Simulation summary

When the gas-phase electron-impact dissociative ionization AlFI2 + e⁻ → F⁺ + AlI2 + 2e⁻ is calculated with CCSD(T)//ωB97X-D3(BJ) (remark: not checked against measurements), the reaction threshold energy from thermochemistry at 0 K is 23.84 eV.
We ran ωB97M-V//ωB97X-D3(BJ) on the gas-phase ion-pair formation e⁻ + AlHI2 → AlHI⁺ + I⁻ + e⁻ (remark: not checked against measurements) and found that its reaction threshold energy from thermochemistry at 0 K is 7.58 eV.